Calculated properties

When intermetallic Pt2Ni2Cu5Al(100) surface (#5) (4.2 Å film) is calculated with PBEsol, the work function is 5.08 eV.

When intermetallic TiGa2(001) surface (#141) (6.0 Å film) is calculated with HSEsol, the work function is 4.19 eV.

We ran r²SCAN+SOC on intermetallic Ru2PtAg(11-20) surface (#160) (4.1 Å film) and found that its work function is 4.54 eV.

When intermetallic PdAu6In2(001) surface (#12) (8.0 Å film) is calculated with TM, the work function is 4.95 eV.

When intermetallic Ca2PtPd(110) surface (#225) (9.7 Å film) is calculated with optB88-vdW, the work function is 3.26 eV.

We ran v2-sregTM on a (100) slab of tantalum molybdenum boride TaMo2B2 (#127) (9.1 Å film) and found that its work function is 4.59 eV.

We ran HSE03 on a (100) slab of lanthanum hafnium niobium nitride LaHfNbN3 (#11) (16.7 Å film) and found that its work function is 3.10 eV.

We ran r²SCAN on intermetallic Sc2Au2Zn3(100) surface (#12) (4.4 Å film) and found that its work function is 3.65 eV.